Simulation summary

Ag2O6TiW (R3) | DFT-HSE06 | density 6.891 g/cm³ | mean distance to the nearest neighbour 1.964 Å | lattice constant a 5.215 Å | lattice constant c 16.68 Å | mean distance from the Ti site to its 6 nearest neighbours 1.975 Å
B2Hf3N (P-3m1) | DFT-PBEsol | density 12.33 g/cm³ | mean distance to the nearest neighbour 2.325 Å | lattice constant a 3.291 Å | lattice constant c 8.199 Å | mean distance from the B site to its 6 nearest neighbours 2.363 Å
CsHMoN2O9 (P2_1/c) | DFT-r2SCAN | density 2.967 g/cm³ | mean distance to the nearest neighbour 1.463 Å | lattice constant a 5.801 Å | lattice constant b 14.24 Å | lattice constant c 11.87 Å | β of the conventional cell 113.5 °
Pt2Ta5V (P-4m2), ↑↓↑↓ spin stacking of (110) planes | DFT-PBEsol | density 17.03 g/cm³ | mean distance to the nearest neighbour 2.606 Å
FeH6Yb2 (Fm-3m) | DFT-HSE06 | density 8.407 g/cm³ | mean distance to the nearest neighbour 1.787 Å | lattice constant a 6.857 Å | mean distance from the Yb site to its 12 nearest neighbours 2.427 Å
CoFe3Gd4Si4 (I-42m) | DFT-PBEsol | density 7.739 g/cm³ | mean distance to the nearest neighbour 2.495 Å | lattice constant a 5.613 Å | lattice constant c 13.18 Å | mean distance from the Co site to its 4 nearest neighbours 2.311 Å
AuCaLi3 (I4mm) | DFT-r2SCAN | density 3.766 g/cm³ | mean distance to the nearest neighbour 2.761 Å | lattice constant a 4.154 Å
BiCa2I (R-3m) | DFT-r2SCAN | density 4.792 g/cm³ | mean distance to the nearest neighbour 3.225 Å | lattice constant a 4.690 Å | lattice constant c 22.70 Å | mean distance from the Ca site to its 6 nearest neighbours 3.313 Å